{"formula": "zinc-blende SiGe", "sg": "F-43m", "case": "Ga on Si's site next to interstitial O, an ordered alloy, charge -1, Cs symmetry, local vibrational mode: the highest of 3, mainly a stretch of Si-O", "xc": "DFT-r2SCAN", "kinetic energy distribution (KED) fraction for the O atom in the defect": 0.76, "mode KE fraction on one Si (1.61 Å from defect O)": 0.23, "angle of the mode eigenvector to a ⟨111⟩ axis at the defect's oxygen atom [degrees]": 8}
{"formula": "Cu diffusion along the Σ7 (21-30)[0001] symmetric tilt grain boundary in hcp Ru", "xc": "DFT-r2SCAN", "remark": "this method missed its lab check", "substitutional Cu energy relative to the most stable Cu site there [eV]": 0.00, "energy of the Cu_Ru–v_Ru pair above the most favourable Cu configuration there [eV]": 0.73, "energy difference between the Cu interstitial or interstitialcy and the most stable state of Cu there [eV]": 0.87}
{"formula": "zirconium disilicide", "sg": "Cmcm", "case": "vacancy-mediated potassium diffusion, on Si's site, paired with a Si vacancy, axes c < a < b", "xc": "RPBE on r2SCAN geometries", "remark": "the same calculation in r2SCAN missed its lab check", "activation energy of diffusion at a fixed vacancy concentration [eV]": 0.75}
{"formula": "a-InGaZnO (In:Ga:Zn = 2:1:2)", "case": "O atom (neighbours In at 2.03 Å (which has 4 O), Zn at 2.05 Å (3 O), In at 2.13 Å (5 O), In at 2.29 Å (6 O); 2.96 Å from the defect) at an O vacancy with one H 2.2 Å away (charge -1; as H on metal; the missing O was bonded to 1 In and 3 Zn; the metals nearest to the vacant site are Zn at 1.5 Å, In at 1.9 Å, Zn at 2.4 Å, Zn at 2.5 Å and Zn at 3.7 Å)", "xc": "LAK ΔSCF on r2SCAN geometries", "remark": "not checked against measurements; a learned potential made the glass; metals trap two of the electrons, and in HSE06 such forms are almost never as stable as charge +1; without the cell's charged background, about 0.2 eV higher per unit of positive charge", "O 1s core-level shift (CLS) from the mean O binding energy in the pristine film [eV]": 0.19}
{"formula": "molybdenum", "sg": "Im-3m", "case": "ordered alloy with P substituting for 1 of 16 Mo atoms, uncharged Mo15P ordered cell, symmetry Pm-3m, pulled along [100] under uniaxial stress", "xc": "DFT-r2SCAN", "tensile Cauchy stress σ at a strain of 1% [GPa]": 3.20, "tensile Cauchy stress σ at a strain of 2.5% [GPa]": 7.61, "tensile Cauchy stress σ at a strain of 5% [GPa]": 13.9, "tensile Cauchy stress σ at a strain of 7.5% [GPa]": 19.1, "tensile Cauchy stress σ at a strain of 10% [GPa]": 23.1, "tensile Cauchy stress σ at a strain of 12.5% [GPa]": 24.9}
{"formula": "single interstitial Zn atom in a-SiBCN:H with 8% H", "case": "q = +2, EF = Eg/2 above the VBM, average of the lowest-energy sites of all cells", "xc": "DFT-r2SCAN", "remark": "not checked against measurements; the glass is a bond-switching model; charge or spin leaves the guest in some cells; the guest binds to a flaw of the glass in some cells; the glass settled further in some cells", "formation energy in the Zn-rich limit (bulk Zn reference) [eV]": 1.20, "solution energy relative to an isolated Zn atom [eV]": -0.27}
{"formula": "γ-InSe (R3m) doped with Zn on 2% of the In sites (3.4×10²⁰ cm⁻³)", "case": "bulk van der Waals crystal, ordered neutral dopants on the site next to 3 Se and 1 In in the layer's lower half along z, lattice fixed at undoped-host r2SCAN+rVV10 values, 3m site, without spin-orbit coupling", "xc": "LAK on r2SCAN+rVV10 geometries", "remark": "not checked against measurements; another form is close in energy, and other methods may prefer it", "penetration of the Fermi level into the valence band of the impurity-free host with as many holes in a uniform negative background [eV]": 0.237}
{"formula": "w-aluminium nitride", "case": "oxygen-magnesium pair (ON–MgAl), charge +1, spin 1/2, about Cs symmetry, nucleus: N with 4 Al at 1.89 to 1.90 Å, 2.92 Å from the atom with the most spin, mean of 2 alike", "xc": "DFT-HSE06", "local p-channel spin population (PAW-sphere projection) [electrons]": 0.044}
{"formula": "hydroxylated rutile SnO2(110) with 4.7 terminal and 4.7 bridging OH groups per nm²", "case": "reaction O-H* + Sn(hmds)2 → O-Sn(hmds)* + SiMe3(NHSiMe3) (first ligand exchange; hmds = bis(trimethylsilyl)amido), A = 1.29 nm² per surface cell", "xc": "transition-state theory on rev-vdW-DF2//r2SCAN+rVV10", "remark": "r2SCAN+rVV10 missed its lab check on barriers; crowded by its periodic images; other bonds change too; sensitive to the slab's thickness", "log10 k (s⁻¹) for barrier crossing from the adsorbed state, 100 °C": 10.2, "log10 k (s⁻¹) for barrier crossing from the adsorbed state, 200 °C": 10.7, "log10 k (s⁻¹) for barrier crossing from the adsorbed state, 300 °C": 11.0, "log10 k (s⁻¹) for barrier crossing from the adsorbed state, 400 °C": 11.2}
{"formula": "a-InGaZnO (In:Ga:Zn = 1:1:4)", "case": "O atom (bonded to 1 Ga and 3 Zn at 1.89 to 2.17 Å), undefected host, quenched structure no. 5", "xc": "LAK on r2SCAN geometries", "remark": "such values missed their lab check; a learned potential made the glass", "nuclear quadrupole coupling constant C_Q of ¹⁷O [MHz]": 2.48}
{"formula": "bare Ge(100) p(2×2) surface with tilted dimers", "case": "Al atom (in CH3Al; bonded to C, and to 3 Ge of the surface) of the adsorbed product of the step AlMe2* → AlMe* + Me* (earlier: AlMe3 monomer dissociates at its bond to Me), θ = 0.78 nm⁻²", "xc": "r2SCAN ΔSCF on r2SCAN+rVV10 geometries", "remark": "not checked against measurements; the product may have lower forms", "Al 2p3/2 XPS binding energy relative to that of Al with 3 C neighbours in trimethylaluminium vapour [eV]": -1.50, "initial-state contribution to the Al 2p3/2 core-level binding-energy shift relative to Al bonded to 3 C in gaseous AlMe3 [eV]": 1.77, "final-state part of the Al 2p3/2 CLS vs. Al bonded to 3 C in gas-phase trimethylaluminum [eV]": -3.27}
{"formula": "underdense amorphous InGaZnO4 of density 5.53 g/cm³", "case": "O atom (neighbours Ga at 1.77 Å (which has 3 O), In at 2.18 Å (5 O), In at 2.21 Å (5 O); 2.66 Å from the defect) at an O vacancy (charge +2; the missing O was bonded to 1 In, 1 Ga and 2 Zn; nearest metals Ga at 2.4 Å, In at 2.5 Å, Zn at 2.5 Å, Zn at 2.8 Å and Ga at 3.2 Å)", "xc": "LAK with a full core hole on r2SCAN geometries", "remark": "such values missed their lab check; a learned potential made the glass", "defect-induced shift of the same atom's O K-edge onset [eV]": -0.83, "shift in the center of gravity of the O K-edge absorption relative to the same atom without the defect [eV]": -0.20}
{"formula": "molybdenum monocarbide", "sg": "P-6m2", "case": "cadmium diffusing interstitially", "xc": "optB86b-vdW on r2SCAN geometries", "remark": "not checked against measurements", "migration energy in the (001) plane [eV]": 1.78, "Em (3D), upper bound [eV]": 3.65, "solution energy at the highest saddle point, relative to bulk Cd [eV]": 13.69, "relative energy of the true interstitial configuration, referenced to the most stable configuration with the atom on a host site [eV]": 1.61, "migration barrier for purely interstitial diffusion, without occupying a host lattice site [eV]": 3.24}
{"formula": "cubic yttrium sesquioxide", "case": "oxygen-oxygen pair (O_i–O_i), charge -2, C1 symmetry, local vibrational mode: the highest of 4, mainly a stretch of O-O", "xc": "DFT-r2SCAN", "squared amplitude of the normalized mass-weighted eigenvector on one O atom at a distance of 1.48 Å from the defect O": 0.53, "fraction of the mode's kinetic energy localized on the defect's O atom nearest to O": 0.46, "angle of the motion from a ⟨110⟩ direction (for the defect's O nearest to O) [degrees]": 2}
{"formula": "hexagonal lanthanum sesquioxide", "case": "zirconium-nitrogen pair (ZrLa–NO), O site (4 × La, 2.37–2.45 Å), q = 0", "xc": "DFT-r2SCAN", "average Bader charge of 3 O atoms 2.2 Å from the defect center [e]": -1.37, "average Bader charge of 3 La atoms 2.8 Å from the defect center [e]": 2.05, "average Bader charge of 6 O atoms 3.9 Å from the defect center [e]": -1.43, "q_Bader(O) for one atom 4.0 Å from the defect center [e]": -1.37, "average Bader charge of 2 La atoms 4.2 Å from the defect center [e]": 2.10, "q_Bader(La) for one atom 4.6 Å from the defect center [e]": 2.08}
{"formula": "Ta2AlC", "sg": "P6_3/mmc", "case": "potassium atom occupying a tantalum lattice site (KTa)", "xc": "DFT-r2SCAN", "atomic magnetic moment of potassium [μ_B]": 0, "Ω_rel [Å³]": 13.4, "nearest K–C separation [Å]": 2.53, "nearest K–Al separation [Å]": 2.81, "nearest K–Ta separation [Å]": 3.15}
{"formula": "dissociation of adsorbed AlH3 into AlH2* and H* on Al-terminated Ni2Al3(10-11)", "xc": "rev-vdW-DF2", "remark": "this method missed its lab check", "activation energy from the adsorbed reactant [eV]": 0.42, "transition-state energy relative to the gas-phase reactant [eV]": -1.95}
{"formula": "otherwise hydrogen-terminated Si(110) surface", "case": "band of the P-H stretch of PH2 bonded to Si (2 modes per cell) at the reacting site after the step PH3(g) → PH2* + H* (at two bonded surface atoms (bare Si and bare Si)), in-plane cell area of 1.3 nm²", "xc": "DFT-PBEsol", "remark": "not checked against measurements; the product may have lower forms", "per-cell infrared absorption intensity for light polarized normal to the surface [km/mol]": 0.7}
{"formula": "SiH2I on Ni/Si-terminated NiSi(111) with preadsorbed acac (1.9 nm⁻²)", "case": "1.54 nm² cell, acac: acetylacetonate", "xc": "r2SCAN+rVV10//rev-vdW-DF2", "remark": "the same calculation in rev-vdW-DF2 missed its lab check on clean surfaces", "formation energy relative to SiH4(g), HI(g) and H2(g) [eV]": -1.82}
{"formula": "amorphous SiO2 slab bearing 4.1 OH per square nanometer of surface", "case": "band of the Si-O stretch of OH bonded to Mo and Si (mixed with the Si-O stretch of OH bonded to Si; one mode per cell) at the reacting site before the step O-H* + O-MoOCl3* → (O)2MoOCl2* + HCl (earlier: MoOCl4 binds at O-H and loses Cl as HCl), in-plane cell area of 1.5 nm²", "xc": "rev-vdW-DF2", "remark": "not checked against measurements; one small patch, and a learned potential made the glass", "per-cell infrared absorption intensity for light polarized normal to the surface [km/mol]": 28}
{"formula": "β-Si3N4(0001) carrying 6.0 F nm⁻² and 6.0 NH nm⁻²", "case": "Cl atom (bonded to Ta; Cl-Ta 2.30 Å; one of 4 alike) of intact adsorbed TaCl5, θ = 0.67 nm⁻²", "xc": "r2SCAN ΔSCF on r2SCAN+rVV10 geometries", "remark": "its lab check passed, but had no case like this", "Cl 2p3/2 core-level binding energy (CLBE, from the surface's pre-adsorption vacuum level, aligned to one measured peak) [eV]": 204.58}
{"formula": "ZrO2(-111) (monoclinic, clean surface)", "case": "C atom (bonded to 2 O and C, and to O of the surface) of intact adsorbed EtCOOH, θ = 0.75 nm⁻²", "xc": "r2SCAN on r2SCAN+rVV10 geometries", "remark": "at best metastable, as a reacted form is lower; a bond of the surface opens", "initial-state Bader charge of C (no core hole) [e]": 1.57, "Bader atomic charge q(C) in the core-hole final state, hole charge counted [e]": 0.45, "adsorbate's uptake of Bader electrons in response to core ionisation (overstates the charge transfer)": 0.71}
{"formula": "m-hafnium(IV) oxide", "case": "indium-fluorine pair (InHf–FO), charge -1, spin 1/2, on the O site with 3 Hf at a mean 2.08 Å, about C1 symmetry, nucleus: O with 3 Hf at 2.11 to 2.20 Å and 1 In at 2.29 Å, 2.29 Å from the atom with the most spin", "xc": "DD-PBE0 on HSE06 geometries", "remark": "this charge is never the stable one", "¹⁷O Fermi contact term [MHz]": -44.1, "axial component of the ¹⁷O hyperfine tensor, (A∥ − A_iso)/2 [MHz]": -3.20, "CQ(¹⁷O) [MHz]": 0.61, "spin density integrated over the atom's Voronoi cell [electrons]": 0.036}
{"formula": "Si-O bond cleavage of cluster SiH(GeH3)2-OH (modelling SiGe) by aqueous OH⁻", "case": "3 added explicit waters, c(etchant) = 1 mol/L, along the associative path", "xc": "ωB97M-V/SMD//B3LYP-D4", "remark": "this method missed its lab check; the change with temperature is unreliable", "effective activation Gibbs energy at 80 °C (maximum rise above the lowest preceding minimum, reactants included) [kJ mol⁻¹]": 56.9, "base-10 logarithm of the per-bond Eyring rate in s⁻¹ at 80 °C and an etchant concentration of 1 mol L⁻¹": 4.4}
{"formula": "an N vacancy near the interface of Si3N4 on the polar faces of GaN", "case": "1.4 Å into the amorphous Si3N4 from interface 2, the N face, (000-1), of GaN against Si3N4", "xc": "HISS", "remark": "one site in one model; shallow levels aren't counted", "preferred charge state in the p-type limit (Fermi level at the GaN VBM) [e]": 1, "q (EF at GaN CBM) [e]": -1}
{"formula": "a Ga dangling bond (backed by three As) near the interface of Al2O3 on In0.5Ga0.5As(110)", "case": "1.2 Å into the In0.5Ga0.5As from interface 1, the upper (110) face of In0.5Ga0.5As against Al2O3, total charge 0, reaction: Ga-H + H2O → Ga-OH + H2", "xc": "RPBE", "remark": "one path at one site in one model; the products have a lower arrangement; not checked against measurements", "ΔE of the final state (reference: passivated site alone at q = 0 and free H2O) [eV]": 0.18}
{"formula": "Pca2₁ HfO2 with 12.5% La on cation sites, compensated by vacancies on 3.12% of O sites", "case": "in-plane lattice fixed to the polar phase's (001) plane at +2% biaxial strain, most stable orientation of this phase, one Hf28La4O62 special quasirandom structure", "xc": "r2SCAN+rVV10", "remark": "not checked against measurements; the polar phase is strongly distorted", "relative energy with respect to the ferroelectric Pca2_1 film [meV per formula unit]": -13.9}
{"formula": "Al(111) (clean surface)", "case": "ordered monolayer of the phosphonic acid C10H6F17O3P (R-PO(OH)2 → RPO3H* + ½ H2, R = 1H,1H,2H,2H-perfluorodecyl), 1-molecule cell, 3.63 molecules/nm²", "xc": "rev-vdW-DF2", "remark": "not checked against measurements; a thicker slab binds a little more weakly", "energy change per molecule on reaction of the gas with the uncoated surface (negative if energy is released) [eV]": -2.99, "monolayer formation energy per unit area from the uncoated surface and the gas (negative if favourable) [eV/nm²]": -10.9}
{"formula": "N2* dissociation to 2 N* on NH/Ir(111) at a coverage of 7.8 NH/nm²", "case": "in-plane cell area 1.03 nm²", "xc": "optB88-vdW//rev-vdW-DF2", "remark": "the same calculation in rev-vdW-DF2 missed its lab check on clean surfaces' barriers; the layer rearranges into a higher form than its reference, and a lower one may exist; the layer has a lower arrangement that the search missed", "activation energy from the adsorbed reactant [eV]": 3.63}
{"formula": "Cd–Se bond cleavage in Cd(OH)(H2O)2-SeH (a cluster model of CdSe) by HF in aqueous solution", "case": "3 extra explicit H2O, [etchant] = 1 M, incoming ligand coordinates to the metal first", "xc": "ωB97M-V/SMD//B3LYP-D4", "remark": "this method missed its lab check; the change with temperature is unreliable; the metal has fewer neighbors than in many solids, so may react far more easily than its film; the metal may hold too few waters; ωB97M-V's barriers on metals are below measured ones", "effective activation Gibbs energy at 80 °C (maximum rise above the lowest preceding minimum, reactants included) [kJ mol⁻¹]": 60.7, "base-10 logarithm of the per-bond Eyring rate in s⁻¹ at 80 °C and an etchant concentration of 1 mol L⁻¹": 3.9}
{"formula": "fluorite calcium difluoride", "case": "oxygen atom occupying a fluorine lattice site (OF), spin-polarized, total moment 1 μB at charge state 0 and 0 μB at charge state -1", "xc": "HISS", "remark": "such values missed their lab check", "energy released on relaxing charge state 0 from the equilibrium geometry of charge state -1 to its own [eV]": 1.99, "SHR in charge state 0, from the geometry of charge state -1": 50, "effective phonon energy ħΩ in charge state 0, along the 0/-1 configuration coordinate [meV]": 35, "energy released on relaxing charge state -1 from the equilibrium geometry of charge state 0 to its own [eV]": 2.06, "SHR in charge state -1, from the geometry of charge state 0": 48, "effective phonon energy ħΩ in charge state -1, along the 0/-1 configuration coordinate [meV]": 39}
{"formula": "hydroxylated α-Al2O3(0001) surface with 15.3 bridging OH groups per nm²", "case": "band of the antisymmetric C-H stretch of CH3 bonded to N (the lower in wavenumber of 2 such; 2 modes per cell) at the reacting site before the step O-H* + O-SiMe2(NMe2)* → (O)2SiMe2* + HNMe2 (earlier: SiMe2(NMe2)2 binds at O-H and loses NMe2 as HNMe2), in-plane cell area of 1.4 nm²", "xc": "DFT-PBEsol", "mean bond distance of the stretching bonds [Å]": 1.109}